When rhodium interstitial migration in MoP in P6̄m2, #187 is calculated with PBEsol on r²SCAN geometries (remark: not checked against measurements), the E_m along [001] is 1.86 eV, the activation energy for migration in three dimensions is 2.40 eV and the highest saddle-point energy along the Rh diffusion path relative to bulk Rh is 6.49 eV.
When diffusion of the pair of substitutional Cu and a vacancy on Si sites along the (112)[1-10] symmetric tilt grain boundary in C11b MoSi2 is calculated with r2SCAN meta-GGA (remark: not checked against measurements), the E_m along [11̄0] is 1.45 eV, the E_m along [111̄] is 1.95 eV, the lowest activation energy for migration along the boundary minus that in the bulk is 0.86 eV and the migration barrier in the easiest direction minus the bulk's, plus the segregation energy is -1.19 eV.